Palladium replacing hafnium in monoclinic HfO2 [No. 14] (net magnetization 0 μB (q = -2), 1 μB (q = -3)) was studied in HISS (remark: such barriers missed their lab check, and real ones can be far lower), where its classical capture barrier from the configuration-coordinate curves (electron capture at charge -2) equals 0.00 eV and its Marcus capture barrier (electron capture at charge -2) equals 0.00 eV.